Ti<sub>4</sub>CuAg in P4/mmm, #123, on the lattice of Ti4AuAg
functional: MACE-MPA-0 (machine-learned potential)
remark: without LO-TO splitting
top optical phonon: 253 cm⁻¹

Ta<sub>2</sub>RuNi in P4/mmm, #123
functional: PET-OMat-S (machine-learned potential)
remark: without LO-TO splitting
top optical phonon: 210 cm⁻¹

Cs3K2AuSb2 in R-3m
functional: r2SCAN+D3(BJ)
remark: without LO-TO splitting
top optical phonon: 164 cm⁻¹

Ni5Ag in P4/mmm, on the lattice of Ni5Cu
functional: DFT-PBEsol
remark: without LO-TO splitting
top optical phonon: 340 cm⁻¹

AlNbO<sub>4</sub> in F-43m, #216
functional: SevenNet-0 (machine-learned potential)
remark: without LO-TO splitting
top optical phonon: 1019 cm⁻¹

BaWSe<sub>4</sub> in I4<sub>1</sub>/amd, #141
functional: DFT-PBEsol
remark: without LO-TO splitting
top optical phonon: 318 cm⁻¹

FeB-type TiSi in Pnma, -0.8% biaxial strain in the (100) plane
functional: PET-MAD-S 1.6 (machine-learned potential)
remark: without LO-TO splitting
top optical phonon: 457 cm⁻¹

Zr2PbGeS6Se2 in Cm, +0.5% biaxial strain in the (100) plane
functional: r2SCAN+D3(BJ)
remark: without LO-TO splitting
top optical phonon: 533 cm⁻¹